- gaseous Ta(NtBu)(NEtMe)3, name: (tert-butylimido)tris(ethylmethylamido)tantalum (TBTEMT): PBE0-D3(BJ)//ωB97X-D3(BJ) (remark: not checked against measurements; the ion is at best metastable) adiabatic electron affinity -0.39 eV, anion vertical detachment energy 0.55 eV
- gaseous CuCp2, name: bis(cyclopentadienyl)copper: PBE0-D3(BJ)//ωB97X-D3(BJ) (remark: not checked against measurements; the double hybrid and the other functionals disagree) adiabatic electron affinity (the anion is rearranged) 2.08 eV
- gaseous SnMe3(SMe), name: (methanethiolato)trimethyltin: B2GP-PLYP-D3(BJ)//ωB97X-D3(BJ) (remark: not checked against measurements; the ion is at best metastable) adiabatic electron affinity -0.15 eV, anion vertical detachment energy 1.28 eV
- gaseous CH2FCH2F, name: 1,2-difluoroethane: ωB97M-V//ωB97X-D3(BJ) (remark: not checked against measurements; the ion is at best metastable; a dipole-bound anion wouldn't show in this basis) adiabatic electron affinity (the anion is in loosely held pieces) -0.74 eV
- gaseous C3F5O (SMILES FC(F)(F)[C]1OC1(F)F): ωB97M-V//ωB97X-D3(BJ) (remark: not checked against measurements) adiabatic electron affinity 2.67 eV
- gaseous NO3, name: the neutral radical of the nitrato ligand: ωB97M-V//ωB97X-D3(BJ) adiabatic electron affinity 4.04 eV
- gaseous Ta(NEt2)3, name: tris(diethylamido)tantalum: r²SCAN-D4//ωB97X-D3(BJ) (remark: not checked against measurements; more diffuse functions might bind the anion more; the ion is at best metastable) adiabatic electron affinity 0.03 eV, anion vertical detachment energy 0.09 eV
- gaseous AlMeBr2, name: dibromo(methyl)aluminium: CCSD(T)//ωB97X-D3(BJ) (remark: not checked against measurements) adiabatic electron affinity 0.99 eV, anion vertical detachment energy 2.08 eV
- gaseous Mo(O2CH)2, name: bis(formato)molybdenum: ωB97M-V//ωB97X-D3(BJ) (remark: not checked against measurements; a ground state's spin is unsure) adiabatic electron affinity (the anion is rearranged) 0.59 eV, anion vertical detachment energy (the anion is rearranged) 2.57 eV
- gaseous Al(O2CH)3, name: tris(formato)aluminium: r²SCAN-D4//ωB97X-D3(BJ) (remark: not checked against measurements; the ion is at best metastable) adiabatic electron affinity (the anion is rearranged) -0.01 eV, anion vertical detachment energy (the anion is rearranged) 2.54 eV
- gaseous HfF4(PMe3), name: tetrafluoro(trimethylphosphine)hafnium: PBE0-D3(BJ)//ωB97X-D3(BJ) (remark: not checked against measurements; the ion is at best metastable; a dipole-bound anion wouldn't show in this basis) adiabatic electron affinity -0.12 eV
- gaseous AlMe(hfac), name: (hexafluoroacetylacetonato)(methyl)aluminium: ωB97M-V//ωB97X-D3(BJ) (remark: not checked against measurements; a ground state's spin is unsure) adiabatic electron affinity 1.43 eV, anion vertical detachment energy 1.89 eV
- gaseous Ta(OMe)5, name: pentamethoxotantalum: B2GP-PLYP-D3(BJ)//ωB97X-D3(BJ) (remark: not checked against measurements; the ion is at best metastable) adiabatic electron affinity -0.42 eV, anion vertical detachment energy 0.36 eV
- gaseous AlMeF2, name: difluoro(methyl)aluminium: B2GP-PLYP-D3(BJ)//ωB97X-D3(BJ) (remark: not checked against measurements) adiabatic electron affinity 0.36 eV, anion vertical detachment energy 1.33 eV
- gaseous CH2=CMeCOOMe, name: methyl methacrylate: r²SCAN-D4//ωB97X-D3(BJ) (remark: this method's mean absolute error is over its lab check's limit; the ion is at best metastable) adiabatic electron affinity 0.06 eV
- gaseous CH2SO2OH: ωB97M-V//ωB97X-D3(BJ) (remark: not checked against measurements) adiabatic electron affinity 2.39 eV